[LAK] PtRbCsI6 [F-43m]: average volume per atom = 42 Å3/atom